Calculations on CaTiO$_{3}$ in the perovskite structure with 1 Ba and 1 Hf substituting for Ca and Ti, respectively, per 8 f.u. (SQS, no configurational averaging, zero stress, space group: P1, pseudocubic axes: a ≤ b ≤ c) with PBEsol (remark: not checked against measurements) yield a cell length a of 3.839 Å, a unit-cell dimension b of 3.883 Å, a c lattice parameter of 3.887 Å and a volume per f.u. of 57.96 Å3.
With rev-vdW-DF2, we obtain for the loss of one H atom from adsorbed BH$_{3}$ to the Rh(211) surface, leaving BH$_{2}$* and H*, at a chlorine precoverage of 5.6 atoms per nm² (periodic surface cell of 1.07 square nanometres) (remark: this method missed its lab check on clean surfaces' barriers; any barrier to entering the layer is left out) an apparent activation barrier, referenced to the gas-phase reactant of -1.82 eV.
Calculations on subsurface interstitial O under the ferromagnetic Co(0001) surface (the most weakly bound atom of an adsorbed layer of 4.2 O atoms/nm² (2 per cell), with the others left on the surface, most stable site up to 2.15 Å deep) with rev-vdW-DF2 yield a greatest distance moved by a host atom under the combined influence of the cell's O atoms of 0.29 Å and an O-induced host strain energy (supercell total for all O atoms) of 1.11 eV.
Calculations on the aqueous cleavage of the Si-H bond of Si(SiH3)3-H (a cluster model of silicon) by HF (6 further explicit waters, etchant at 1 mol/L, associative path) with r2SCAN-D4/SMD//B3LYP-D4 (remark: this method missed its lab check) yield an overall free-energy barrier ΔG‡ (25 °C, largest climb from the reactants or any earlier minimum) of 83.7 kJ/mol and a log10 of the per-bond transition state theory rate in s⁻¹ at 25 °C in 1 M etchant of -1.9.
With PBEsol ΔSCF on r2SCAN+rVV10 geometries, we obtain for a C atom (bonded to 3 C and Ga; one of 3 alike) of intact adsorbed Ga(tBu)3 on low-cristobalite SiO$_{2}$ (101) facet terminated by single silanols at 4.9/nm² (adsorption density 0.61 nm⁻²) (remark: not checked against measurements) a core-level C 1s binding-energy shift (relative to C bonded to 3 C and Ga in gaseous Ga(tBu)3) of -0.71 eV.
Calculations on the recoil ejection of MoS from the surface of S-modified Mo(110) (4.8 S nm⁻² added to the bare surface) (collective kick of the MoS unit (shared ligands in) along the surface normal, outward, 10 Mo–Mo, 1 Mo–S and 2 S–Mo bonds to the surface, Mo at −1.74 Å relative to the highest atom, 0.84 nm² cell, 0 K, one 11.47 eV trajectory) with r2SCAN molecular dynamics yield a force on the MoS group directed back towards the surface at 131.94 fs of 1.43 eV/Å, a force on the MoS group directed back towards the surface at 166.96 fs of 0.80 eV/Å and a force on the MoS group directed back towards the surface at 208.21 fs of 0.36 eV/Å.
Calculations on vacancy-mediated migration of calcium in hexagonal rhenium (P6$_{3}$/mmc, No. 194) (occupying the Re lattice site, associated with a missing Re atom) with RPBE on r2SCAN geometries (remark: the same calculation in r2SCAN missed its lab check on differences between solutes; may not be converged with the cell's size) yield an intrinsic diffusion activation energy (equilibrium vacancies) of 3.85 eV and an activation energy of diffusion at a fixed vacancy concentration of 0.72 eV.
With r2SCAN, we obtain for O solute at the Σ5 (310)[001] STGB in bcc W (interstitial solute, areal density 1.26 nm⁻²) a d$_{min}$(O-W) of 2.02 Å, a q$_{Bader}$(O solute) of -1.28 e and a normal expansion relative to the clean grain boundary of 0.08 Å.
With HSE06-D3(BJ)//r2SCAN+rVV10 with a ωB97M-V cluster correction, we obtain for the etch step (*Si)(*SiH)SiF2 + F2(g) → (*Si)SiF3 + *SiHF (F2 breaking the Si-Si chain bond; once the site has reacted with 1 HF) on Si(110) with a monolayer of H (one on each outermost Si atom) (lateral cell size: 1.25 nm²) (remark: not checked against measurements; the molecule's second half may instead land elsewhere or escape) an energy of reaction (infinitely separated reactants to product) of -7.67 eV.
With PBEsol on HSE06 geometries, we obtain for a barium–tungsten defect pair (Ba$_{\mathrm{Hf}}$–W$_{\mathrm{Hf}}$) in monoclinic hafnia (P2$_{1}$/c, No. 14) (charge -1, spin 1/2, about C1 symmetry, nucleus: Hf with 7 O at 2.06 to 2.19 Å, 3.24 Å from the atom with the most spin) (remark: hardly checked against measurements for such a metal; the isotropic part lacks core polarization) a Hf-177 isotropic HFCC of 40.8 MHz and a dipolar ¹⁷⁷Hf hyperfine coupling constant T (A∥ = a$_{iso}$ + 2T) of 1.45 MHz.
With HSE06-D3(BJ)//r2SCAN+rVV10, we obtain for the reaction AlI* + F* + SiI4(g) → AlI2* + SiFI3(g) at a top Al atom (originally bonded to 3 F and 3 O) on fluorinated α-Al$_{2}$O$_{3}$ (0001) surface with an F coverage of 10.2 nm⁻² (for a reconstructed variant of the surface, lateral cell area 1.37 nm²) (remark: not checked against measurements; a state may be metastable; the surface has many rebuilt forms, and lower ones may exist) a reaction energy of the ligand uptake step of -0.03 eV.
Calculations on a shorted capacitor of polar (Pca21) Hf0.5Zr0.5O2 (111) between Pt(111) electrodes (6 cation planes thick, ordered alloy, fcc Pt strained to fit the film, abrupt single-domain model, polarization counted from cubic fluorite, with Ta in place of all the outermost cations and 1/2 O added for each outermost cation at its top interface, polarized toward the top interface) with PBEsol with a finer k-mesh on r2SCAN+rVV10 geometries (remark: the same calculation in HSE06 missed its lab check; an electrode reconstructed) yield an electron SBH at the interface on the tail side of the polarization vector of 2.00 eV, an electron barrier height for polarization directed toward the interface of 1.79 eV, a hole barrier Φ$_{h}$ at the interface with negative bound polarization charge of 2.01 eV and an E$_{F}$ − E$_{V}$ at the interface that the polarisation points towards of 2.23 eV.
With RPBE//r2SCAN+rVV10, we obtain for the reaction Hf* + 4 F* + 3 Zn(C2H5)2(g) → Hf vacancy + HfF(C2H5)3(g) + 3 ZnF(C2H5)(g) at a top Hf atom (originally bonded to 6 F; already out on the surface, 6.3 Å from its lattice site) on fluorinated m-HfO$_{2}$($\bar{1}$11) with 18.3 F/nm² (for a reconstructed variant of the surface, lateral cell area 1.31 nm²) (remark: r2SCAN+rVV10 missed its lab check on which materials etch; the surface has many rebuilt forms, and lower ones may exist; the surface is metastable, as it has a lower form) an overall reaction energy, normalised to the number of atoms removed of 4.53 eV.
With HSE06-D3(BJ)//r2SCAN+rVV10, we obtain for the reaction Be (adatom) + Al (top layer) → Be (top layer) + Al (adatom) (incorporation of an adatom) on clean AlAs(110) surface (computational cell spanning 1.36 nm^2) (remark: its k-points omit Γ, so the gap may be too wide) a calculated gap of the thin slab with its surface states (with Be as an adatom) of 1.74 eV, a highest occupied level of the slab (with Be as an adatom, relative to vacuum) of -5.44 eV, a lowest unoccupied level of the slab (with Be as an adatom, relative to vacuum) of -3.70 eV, a calculated gap of the thin slab with its surface states (with Be in the top layer, and the Al atom that it displaced as an adatom nearby) of 1.91 eV, a highest occupied level of the slab (with Be in the top layer, and the Al atom that it displaced as an adatom nearby, relative to vacuum) of -5.51 eV and a lowest unoccupied level of the slab (with Be in the top layer, and the Al atom that it displaced as an adatom nearby, relative to vacuum) of -3.60 eV.
With PBEsol, we obtain for Sn diffusion along the (11-21)[1-100] symmetric tilt grain boundary in hcp Ru (remark: the same calculation in r2SCAN missed its lab check) a segregation energy referenced to the solute's lowest-energy site in bulk Ru (negative values favor segregation) of -0.55 eV.
With LAK on r2SCAN geometries, we obtain for an O atom (bonded to 2 In and 2 Ga; 2.78 Å from the defect) at an O vacancy (charge +2; the missing O was bonded to 2 Ga and 1 Zn; nearest metals Zn at 2.1 Å, Ga at 2.4 Å, Zn at 2.9 Å, Ga at 2.9 Å and In at 3.1 Å) in amorphous InGaZnO$_{4}$ (a-InGaZnO$_{4}$) (remark: such values missed their lab check; a learned potential made the glass; the sign means little, as η is near 1) a ¹⁷O C_Q of -3.31 MHz.